Relaxed structures from a DFT study of an N vacancy near the interface of Si3N4 on the polar faces of GaN

They can include metastable forms and reference structures, such as a clean host or a free molecule. Learned potentials proposed many of the starting structures, and made any amorphous part.

A periodic cell (Ga150H42N291Si100, charge -1), relaxed in HSE06:
583
Lattice="11.0371 11.4701 0 -11.9201 11.4701 0 -0.2932 -0.2245 23.9293" pbc="T T T"
H -4.067 10.231 0.037
H 7.346 10.358 -0.001
N 9.659 12.712 0.205
Ga 0.506 1.432 0.407
N -1.699 12.695 0.448
N 0.096 6.612 0.525
N -0.371 18.126 0.547
N -2.149 4.354 0.621
N -2.665 15.89 0.689
N 5.715 16.486 0.74
N 2.22 8.854 0.832
N -0.885 9.616 0.796
N -7.113 11.117 0.816
N 4.325 11.094 0.769
N -10.053 11.811 0.826
N -4.822 13.44 0.838
N 6.587 13.448 0.802
N 3.438 14.191 0.821
N 0.371 15.053 0.838
N -5.665 16.485 0.798
N -1.314 21.152 0.787
N 3.157 5.786 0.884
N -3.115 7.34 0.93
N -6.157 8.098 0.921
N 5.327 8.1 0.905
N 1.29 11.899 0.868
N 2.668 17.252 0.894
N -3.542 18.865 0.937
N 1.794 20.319 0.856
N -3.988 10.39 1.028
N 7.463 10.43 0.995
N -7.867 14.211 1.014
Ga 8.348 13.957 1.19
Ga -0.341 4.817 1.312
Ga -2.18 10.966 1.337
Ga 9.268 11.005 1.291
Ga -3.084 13.975 1.267
Ga -3.573 5.532 1.416
Ga 4.857 6.284 1.429
Ga 1.853 7.029 1.351
Ga -1.288 7.815 1.356
Ga -10.561 10.152 1.448
Ga 0.893 10.177 1.396
Ga -5.313 11.739 1.444
Ga 6.113 11.756 1.422
Ga 2.979 12.385 1.448
Ga 0.019 13.16 1.354
Ga 5.292 14.673 1.366
Ga -0.906 16.366 1.422
Ga 4.365 17.748 1.431
Ga 1.393 18.5 1.369
Ga -1.724 19.345 1.361
Ga 3.966 9.347 1.498
Ga -7.498 9.357 1.508
Ga -8.436 12.407 1.513
Ga -6.048 14.677 1.507
Ga 2.194 15.557 1.462
Ga -3.966 17.071 1.487
Ga 2.73 4.102 1.556
Ga -4.419 8.603 1.578
Ga 7.059 8.644 1.555
N -2.629 2.498 3.219
N 0.43 1.749 3.336
N -0.42 4.805 3.252
N -3.54 5.534 3.342
N 1.752 7.088 3.339
N -1.316 7.834 3.313
N -2.201 10.937 3.314
N 9.269 10.955 3.269
N -0.036 13.218 3.338
N -3.055 13.983 3.29
N 5.256 14.738 3.345
N -0.9 16.316 3.345
N -1.758 19.338 3.32
N -6.614 6.324 3.4
N 4.879 6.325 3.399
N -7.515 9.372 3.428
N 3.955 9.368 3.416
N 0.861 10.12 3.369
N -5.325 11.668 3.409
N 6.13 11.67 3.381
N -8.386 12.425 3.444
N 3.078 12.424 3.402
N -6.168 14.749 3.444
N 2.175 15.476 3.408
N -3.974 17.04 3.404
N 1.299 18.569 3.359
N 0.43 21.602 3.387
N 2.641 4.015 3.455
N -4.42 8.607 3.479
N 7.056 8.63 3.462
Ga -1.288 1.262 3.939
Ga -2.192 4.251 3.923
Ga 6.624 13.474 3.918
Ga 0.858 3.463 3.981
Ga 3.084 5.825 4.005
Ga 0.008 6.574 3.986
Ga -3.074 7.317 4.008
Ga -9.303 8.868 4.036
Ga 2.168 8.861 4.022
Ga -0.898 9.636 3.983
Ga -3.969 10.424 4.017
Ga 7.507 10.452 3.993
Ga 4.389 11.166 4.05
Ga 1.287 11.924 3.981
Ga -10.212 11.964 3.975
Ga -1.77 12.707 4.005
Ga -4.83 13.457 3.993
Ga 3.511 14.21 4.018
Ga 0.41 14.985 3.998
Ga -2.649 15.747 4
Ga 5.716 16.497 4.001
Ga 2.629 17.28 3.98
Ga -0.444 18.085 4.023
Ga -3.513 18.83 4.027
Ga -1.344 21.143 3.976
Ga -6.2 8.086 4.068
Ga 5.284 8.099 4.061
Ga -7.077 11.161 4.073
Ga -7.942 14.207 4.055
Ga -5.745 16.524 4.056
N -1.353 1.226 5.938
N -2.216 4.275 5.891
N -5.322 5.033 5.947
N -0.028 6.574 5.939
N -0.915 9.641 5.941
N 7.49 10.421 5.948
N 6.602 13.461 5.904
N -2.667 15.747 5.949
N 2.616 17.276 5.947
N -1.358 21.127 5.934
N 0.854 3.521 5.956
N 3.064 5.814 5.961
N -3.097 7.337 5.95
N -6.213 8.097 6
N 5.264 8.101 5.995
N -9.31 8.876 5.98
N 2.163 8.872 5.971
N -3.985 10.41 5.969
N -7.09 11.161 6.015
N 4.377 11.161 5.994
N -10.187 11.928 5.971
N 1.28 11.926 5.958
N -1.788 12.69 5.968
N -4.866 13.452 5.959
N -7.971 14.218 6
N 3.497 14.215 5.97
N 0.402 14.982 5.955
N -5.762 16.514 5.99
N -0.474 18.058 5.968
N -3.54 18.824 5.966
Ga -3.551 5.542 6.547
Ga 0.413 1.735 6.601
Ga -2.677 2.493 6.556
Ga 2.612 4.026 6.605
Ga -0.461 4.783 6.58
Ga -6.656 6.297 6.593
Ga 4.821 6.308 6.615
Ga 1.74 7.083 6.596
Ga -1.339 7.866 6.594
Ga -4.435 8.619 6.58
Ga 7.039 8.637 6.577
Ga -7.547 9.373 6.619
Ga 3.926 9.374 6.61
Ga 0.842 10.15 6.62
Ga -10.634 10.161 6.617
Ga -2.226 10.906 6.62
Ga 9.249 10.927 6.6
Ga -5.32 11.674 6.618
Ga 6.153 11.687 6.584
Ga -8.438 12.436 6.628
Ga 3.039 12.438 6.614
Ga -0.024 13.202 6.626
Ga -3.114 13.962 6.603
Ga -6.202 14.716 6.607
Ga 5.27 14.714 6.575
Ga 2.172 15.495 6.594
Ga -0.902 16.263 6.596
Ga -3.993 17.032 6.578
Ga 1.307 18.557 6.595
Ga -1.781 19.36 6.603
N -2.703 2.5 8.519
N -0.471 4.792 8.537
N -3.577 5.563 8.488
N -6.669 6.287 8.541
N 1.729 7.085 8.539
N -1.351 7.899 8.548
N -4.459 8.625 8.524
N 7.012 8.63 8.521
N 6.124 11.667 8.549
N 5.246 14.708 8.529
N -0.907 16.261 8.546
N -4.018 17.037 8.513
N 1.294 18.558 8.535
N 0.406 1.732 8.587
N 2.598 4.02 8.566
N 4.804 6.289 8.559
N -7.565 9.358 8.557
N 3.906 9.355 8.55
N -10.645 10.149 8.589
N 0.833 10.145 8.592
N -2.244 10.904 8.582
N 9.23 10.911 8.565
N -5.348 11.662 8.577
N -8.449 12.438 8.585
N 3.024 12.436 8.57
N -0.033 13.197 8.598
N -3.139 13.964 8.553
N -6.229 14.706 8.557
N 2.156 15.489 8.553
N -1.793 19.378 8.552
Ga -2.256 4.299 9.121
Ga -5.33 5.015 9.149
Ga -0.043 6.597 9.147
Ga -3.126 7.349 9.123
Ga -6.225 8.08 9.139
Ga 5.248 8.083 9.144
Ga -2.694 15.769 9.134
Ga -0.478 18.073 9.137
Ga -3.569 18.829 9.121
Ga -1.376 1.232 9.181
Ga 0.848 3.515 9.236
Ga 3.025 5.8 9.209
Ga -9.328 8.861 9.216
Ga 2.147 8.855 9.225
Ga -4.017 10.393 9.203
Ga 7.459 10.402 9.184
Ga -7.14 11.142 9.186
Ga 4.337 11.141 9.169
Ga -1.812 12.693 9.203
Ga -4.908 13.447 9.204
Ga 6.569 13.451 9.176
Ga -8.004 14.222 9.225
Ga 3.477 14.221 9.207
Ga 0.413 14.984 9.239
Ga -5.774 16.487 9.165
Ga 2.592 17.27 9.194
Ga -0.916 9.671 9.291
Ga -10.198 11.917 9.271
Ga 1.285 11.909 9.278
Ga -1.358 21.155 9.279
N -2.28 4.338 11.046
N -3.135 7.373 11.04
N -3.579 18.844 11.034
N -1.416 1.242 11.125
N -5.333 4.981 11.101
N -0.069 6.631 11.068
N -6.229 8.044 11.075
N 5.24 8.038 11.078
N -7.194 11.09 11.121
N 4.281 11.085 11.105
N -1.85 12.705 11.143
N 6.552 13.429 11.145
N -2.716 15.802 11.056
N -5.776 16.448 11.114
N 2.567 17.273 11.138
N -0.503 18.102 11.054
N 0.826 3.529 11.236
N 2.997 5.801 11.156
N -9.332 8.832 11.169
N 2.14 8.824 11.183
N -4.049 10.39 11.175
N 7.426 10.39 11.154
N -10.201 11.899 11.249
N -4.924 13.427 11.172
N -8.021 14.228 11.181
N 3.46 14.225 11.162
N 0.393 14.995 11.232
N -0.925 9.733 11.328
N 1.281 11.89 11.254
N -1.368 21.212 11.31
Ga -0.954 16.333 11.649
Ga -2.706 2.562 11.686
Ga -0.525 4.863 11.663
Ga -3.607 5.618 11.717
Ga -6.677 6.249 11.701
Ga 4.794 6.238 11.709
Ga -4.482 8.579 11.716
Ga 6.991 8.581 11.7
Ga -7.549 9.277 11.744
Ga 3.925 9.274 11.747
Ga -5.445 11.624 11.74
Ga 6.033 11.627 11.715
Ga -3.141 14.026 11.705
Ga -4.045 17.086 11.71
Ga -1.833 19.367 11.726
Ga 0.353 1.709 11.836
Ga 1.659 7.046 11.833
Ga -1.397 7.891 11.756
Ga -0.078 13.177 11.844
Ga -6.252 14.684 11.791
Ga 5.228 14.686 11.773
Ga 1.232 18.522 11.807
Ga 2.598 4.047 11.931
Ga -2.351 10.996 11.878
Ga 9.123 11 11.857
Ga -8.433 12.429 11.864
Ga 3.052 12.43 11.851
Ga 2.167 15.522 11.916
Ga -10.551 10.108 11.992
Ga 0.928 10.101 12.012
H 0.21 1.514 13.381
H -8.209 12.577 13.448
H 3.284 12.586 13.435
H -0.21 12.974 13.387
N -2.561 2.948 13.537
N 5.64 11.482 13.545
N -0.717 5.191 13.597
N -3.423 5.763 13.637
N -6.475 6.098 13.595
N 4.989 6.067 13.606
N 6.946 8.249 13.581
N -4.523 8.273 13.606
N -5.834 11.483 13.574
N -2.98 14.406 13.555
N -1.135 16.659 13.576
N -3.851 17.222 13.624
N -1.958 19.274 13.617
N -1.526 7.809 13.654
N -7.444 8.678 13.728
N 4.022 8.656 13.735
N 0.927 18.614 13.721
N 2.915 4.261 13.816
N 1.347 7.123 13.757
N 2.491 15.757 13.79
N -9.923 9.832 13.927
N 8.55 11.465 13.924
N -6.371 14.591 13.897
N 5.117 14.602 13.867
H -0.05 4.53 14.023
N 1.54 9.808 13.961
N -2.92 11.464 13.955
H -0.469 15.999 14.007
Si -2.356 4.561 14.087
H -7.237 9.609 14.116
H 4.232 9.584 14.129
H -5.406 14.853 14.126
H 6.085 14.853 14.094
Si -2.774 16.029 14.074
Si -3.553 18.866 14.135
Si -3.12 7.401 14.176
Si -6.017 7.607 14.199
Si 5.457 7.582 14.183
Si -0.687 18.3 14.246
Si -0.272 6.824 14.298
Si -7.406 16.098 14.381
Si 4.091 16.122 14.356
H 0.417 2.656 14.461
Si 2.344 8.325 14.485
H -2.179 10.97 14.506
H 9.297 10.973 14.47
H 0.012 14.105 14.461
Si 1.911 19.822 14.462
Si -4.541 11.177 14.65
Si 6.929 11.176 14.622
Si -6.331 12.806 14.613
Si 5.137 12.806 14.584
Si -3.097 13.18 14.728
Si 8.366 13.181 14.695
N 0.104 14.859 15.142
N 0.516 3.394 15.159
Si -10.597 10.6 15.226
Si 2.134 3.905 15.287
Si 0.861 10.576 15.262
N -4.676 12.845 15.311
N 6.794 12.84 15.283
Si 1.721 15.386 15.264
N 1.056 12.25 15.532
N -10.417 12.272 15.522
N -1.27 22.106 15.602
N -0.845 10.633 15.67
N -2.72 15.779 15.737
N -2.314 4.297 15.753
N 2.914 14.21 15.823
N -3.503 19.304 15.835
N -1.403 1.826 15.879
N 5.642 7.627 15.887
N -5.848 7.66 15.91
N -3.083 7.812 15.889
N 6.548 10.161 15.918
N -7.294 11.95 15.927
N 4.184 11.934 15.89
N -1.825 13.297 15.916
N -8.608 14.207 15.881
N -0.482 6.744 16.048
N -4.921 10.175 15.956
N -0.873 18.238 15.986
N -8.727 8.078 16.141
N -7.275 16.287 16.115
N 4.229 16.32 16.082
Si -0.133 0.784 16.236
Si -0.896 3.446 16.179
N 2.761 8.014 16.165
Si -1.306 14.919 16.161
Si -0.563 12.248 16.299
Si -8.939 12.649 16.327
Si 2.56 12.655 16.279
H -2.517 5.06 16.384
N 1.892 5.253 16.41
Si 6.983 8.564 16.416
H -2.879 16.561 16.358
N 1.479 16.738 16.381
Si -4.5 8.575 16.472
Si -7.174 7.948 16.892
Si 4.333 7.912 16.892
N -10.245 10.02 16.865
N 1.22 9.969 16.887
Si -6.25 10.869 16.94
Si 5.218 10.859 16.91
Si -2.163 19.023 16.863
Si -1.785 7.497 16.967
Si -7.455 14.806 17.022
Si 4.074 14.826 16.968
H -5.573 13.527 17.117
H 5.966 13.542 17.09
Si 0.024 17.23 17.136
Si 3.379 5.383 17.22
Si 0.437 5.739 17.174
Si 2.967 16.879 17.204
Si -0.866 21.637 17.23
Si -0.432 10.143 17.285
N -7.297 9.597 17.526
N 4.188 9.564 17.499
N -0.435 4.192 17.626
Si 2.463 9.139 17.594
Si -9.025 9.182 17.602
N -0.859 15.677 17.601
N 5.224 13.845 17.72
N -6.307 13.823 17.762
H -5.162 17.464 17.811
N -0.213 0.275 17.933
N -1.262 8.875 17.944
N 2.13 12.826 17.925
N -1.683 20.364 17.875
H -4.751 5.873 17.992
N -0.619 11.736 18.004
N -9.381 12.822 17.988
N -2.573 17.87 18.049
N 4.017 6.686 18.097
N 6.981 8.714 18.125
N 3.498 18.225 18.091
N 3.417 3.995 18.235
N -2.208 6.355 18.181
N -4.47 8.766 18.181
N -5.15 11.585 18.212
N 6.29 11.573 18.172
N 3.015 15.473 18.162
H 1.557 12.099 18.323
H 8.332 13.664 18.276
H -9.972 12.096 18.363
N 0.081 18.264 18.546
N 0.524 6.74 18.602
H -3.169 13.595 18.659
Si 7.238 10.317 18.848
Si -4.037 17.423 18.758
N -1.929 2.183 18.932
Si -4.167 10.355 18.899
Si -3.679 5.84 18.999
Si -9.289 14.187 19.028
Si 2.294 14.189 18.951
Si -1.865 15.347 19.031
Si -1.442 3.874 19.058
N -2.265 13.664 19.115
Si -6.084 12.743 19.191
Si 5.338 12.765 19.179
N 2.074 8.833 19.329
N -9.461 8.913 19.342
Si 9.759 12.111 19.255
N -3.575 15.867 19.3
Si -1.409 17.961 19.336
Si -0.988 6.486 19.412
N 8.858 10.617 19.372
Si -1.569 12.132 19.424
N -3.079 4.346 19.543
N -2.545 10.668 19.509
Si -1.418 9.285 19.642
Si -1.899 20.75 19.569
Si 6.432 8.06 19.694
Si 4.233 6.238 19.813
Si -5.065 8.132 19.758
Si 3.683 17.813 19.837
Si 1.554 7.254 19.933
Si 1.039 18.808 19.922
N 4.485 11.314 19.974
N -7.062 11.47 20.009
N 3.592 13.724 19.995
N 0.96 14.52 20.012
N 1.276 3.005 20.113
N -0.551 4.951 20.102
N -1 16.437 20.054
N -8.148 13.819 20.225
N -6.501 16.362 20.163
N 4.699 16.548 20.186
N 1.969 17.407 20.241
N -4.458 18.284 20.215
N 2.52 5.842 20.252
N -4.059 6.895 20.327
N 4.832 7.862 20.276
N -6.699 8.015 20.269
N 6.554 9.675 20.291
N -4.901 9.781 20.339
N -2.081 19.227 20.269
N -1.626 7.775 20.35
N -5.519 13.936 20.376
N 6.005 13.897 20.412
Si -4.785 15.491 20.429
N 1.705 11.814 20.499
N -0.579 21.384 20.535
Si 1.096 4.657 20.625
N -0.053 9.898 20.561
Si -9.869 10.132 20.6
Si 1.691 10.071 20.567
N -9.939 11.867 20.638
Si 0.69 16.167 20.598
Si 4.58 14.976 20.681
Si 4.696 9.665 20.8
Si -6.774 9.799 20.814
Si 3.348 12.214 20.789
Si -6.99 14.84 20.793
N -0.771 0.896 20.928
Si -3.739 3.413 20.861
Si -8.281 12.256 20.907
H -0.989 22.195 21.009
Si 0.795 1.593 21.106
H -0.413 10.699 21.091
N -0.924 12.411 21.131
Si 0.699 13.084 21.061
Si -3.261 18.803 21.439
N 0.657 7.339 21.541
Si -2.848 7.399 21.494
H 0.099 8.189 21.49
H -0.403 19.735 21.523
N 0.186 18.905 21.56
N 3.057 9.832 21.694
N -8.417 10.003 21.694
N -2.419 2.914 21.948
Si 7.148 9.977 21.89
Si -4.269 10.132 21.925
N 7.734 11.621 22.058
N -4.278 4.484 22.208
N -3.55 11.775 22.173
Si 9.072 12.735 22.24
N -4.455 15.76 22.152
N 0.826 4.827 22.335
N 8.127 8.666 22.312
N -3.326 8.782 22.35
H 6.909 12.166 22.317
N 0.334 16.326 22.316
N -1.957 6.029 22.38
N 5.443 10.023 22.404
N -6.005 10.229 22.406
N 4.082 15.084 22.369
N -2.352 17.506 22.361
H -4.333 12.336 22.523
N 3.631 12.388 22.466
Si -2.088 12.727 22.508
N -1.747 14.499 22.535
N -7.159 15.145 22.477
Si -0.177 6.196 22.64
H 5.692 6.175 22.596
N -7.963 12.513 22.583
N 1.251 13.768 22.55
Si -0.6 17.734 22.646
N 0.605 2.103 22.713
H -6.282 6.218 22.663
Si -2.672 4.442 22.82
Si -2.872 15.867 22.834
Si 4.005 10.789 22.941
Si 5.214 16.304 22.886
Si -7.468 10.909 22.995
Si 3.025 13.881 23.023
Si -0.02 14.839 23.044
Si -5.949 16.244 22.973
Si 1.415 3.503 23.212
Si -8.266 14.087 23.223
H 1.984 8.647 23.74
H -1.25 9.388 23.707
H -1.634 20.895 23.697
H -6.413 7.916 23.832
H 5.071 7.946 23.817
H -9.497 8.655 23.765
H -3.466 7.299 23.856
H -3.891 18.796 23.854
